DFT results

DFT (r2SCAN) gives Ga2SiAs in P-4m2 a net spin moment of 0.0 μB per atom. DFT (r2SCAN) predicts that Rb2Zn3Sn2Sb6 in I-43m has a net spin moment of 0.0 μB per atom. HSE06+D3 predicts that Cu2BeGeTe4 in I-4 has a net spin moment of 0.0 μB per atom. r2SCANh gives CaBiGaTiO6 in Pc a net spin moment of 0.0 μB per atom. r2SCAN+rVV10 gives Hf₂Nb₂Te in P4/nmm, No. 129 a net spin moment of 0.0 μB per atom. DFT (r2SCAN) gives ZrGe in Cmcm a net spin moment of 0.0 μB per atom. DFT (r2SCAN) gives LuInN₂ in P3m1, No. 156 a net spin moment of 0.0 μB per atom. r2SCAN+U predicts that MgNi₃O₇ in R3̄, No. 148 has a net spin moment of 0.0 μB per atom. r2SCAN+rVV10 predicts that Zn₃Sn₂P₄Te in I4̄m2, No. 119 has a net spin moment of 0.0 μB per atom. DFT (r2SCAN) gives LiGaTi₂O₆ in P1, No. 1 a net spin moment of 0.0 μB per atom. r2SCAN+rVV10 predicts that Ra₂ErPaO₆ in C2/m, No. 12 (remark: 4f moments left out) has a net spin moment of 0.0 μB per atom. DFT (r2SCAN) gives RaTiO₃ in R3m, No. 160 a net spin moment of 0.0 μB per atom. DFT (r2SCAN) predicts that Ca₅Ni₂In in I4/mcm, No. 140 has a net spin moment of 0.0 μB per atom. DFT (r2SCAN) predicts that La₂Hf₂O₇ pyrochlore has a net spin moment of 0.0 μB per atom. hybrid DFT (HSE06) gives Ba4Pb4Ti3Nb4O24 in Cm a net spin moment of 0.0 μB per atom. r2SCAN+rVV10 predicts that Pd2SnS6 in P-3m1 has a net spin moment of 0.0 μB per atom.